r²SCAN+U gives orthorhombic CaMnO(BO₃) in No. 62 a principal EFG component Vzz at the Ca site of 3.05 ×10²¹ V/m², an EFG asymmetry parameter η at the Ca site of 0.24, a Ca quadrupolar coupling constant CQ (absolute value) of 3.01 MHz, a highest nuclear quadrupole resonance frequency of calcium of 0.642 MHz, a principal EFG component Vzz at the Mn site of -3.01 ×10²¹ V/m² and an EFG asymmetry parameter η at the Mn site of 0.57.